With r2SCAN+rVV10, we obtain for a periodic (110) heterostructure of alternating SrTiO3 and CaTiO3 perovskite layers (alternating 2 and 2 cation planes, zero stress) (remark: not checked against measurements) an energy measured from the phase-separated perovskites 0.5 SrTiO3 + 0.5 CaTiO3 of 64.0 meV per formula unit.